rVV10 run on triclinic GePSe in P-1 finished: maximum zone-centre phonon frequency ω_max of the modelled cell = 391.6 1/cm
HSE run on TaAlB4 in P6/mmm finished: V/N = 9 A^3/atom
HSEsol run on monoclinic CdAg2GeSe3Te in Cm finished: electron band mass = 0.09 m₀
PET-OMat-S (machine-learned potential) run on Mg5SSe4 in R3m finished: lowest Γ-point phonon frequency excluding acoustic modes (imaginary reported as negative) = 35.56 1/cm
WC run on monoclinic lutetium hafnium oxide Lu2HfO5 in C2/c (remark: doubtful) finished: directionally averaged hole effective mass (harmonic mean) = 2.012 m₀
PBEsol+U run on rhombohedral gold chromium sulfide AuCrS2 in R-3m, (10-10) biaxial strain, ε = +2% finished: largest single-site spin moment (m_max) = 2.963 μB
HISS+SOC run on Nb3CuAu2Zn6 in Cmmm finished: computed energy gap = 0.0 eV
HSE run on cubic sodium barium strontium arsenide Na4BaSr3As4 in P-43m finished: arithmetic mean of the Voigt and Reuss shear moduli = 15.92 GPa, E_VRH = 40.64 GPa, maximum zone-centre phonon frequency ω_max of the modelled cell = 185.8 1/cm, mixing energy relative to NaSrAs and NaBaAs in the F-43m structure = 4.604 meV per atom, VRH Poisson's ratio = 0.277, v_L (polycrystal) = 3.885 km s⁻¹
HSE run on Mn2B2Si in Cmmm, -0.8% biaxial strain in the (001) plane (remark: without LO-TO splitting) finished: highest phonon wavenumber at q = 0 (without LO–TO splitting) = 988 1/cm
HSE run on monoclinic Ga2Li2S3Se in C2, strained +4.5% in shear between [001] and [010] finished: computed energy gap = 3.9 eV
GGA-PBEsol run on tetragonal NiPtAl2 intermetallic in P4/mmm (remark: without LO-TO splitting) finished: highest phonon wavenumber at q = 0 (without LO–TO splitting) = 341 1/cm
optB88-vdW run on hexagonal Ba2CuZnAl2 intermetallic in P-6m2 finished: V/N = 29 A^3/atom